optB86b-vdW run on a parallel bilayer of boron phosphide on WS2 in AbA Ca stacking, sites lettered from the bottom, anions in capitals, strained to a common lattice (remark: not checked against measurements; sensitive to the choice of valence shells) finished: energy relative to AbA Bc stacking = 40.35 meV per unit cell, vertical distance between the nearest atomic planes of adjacent layers = 3.558 Å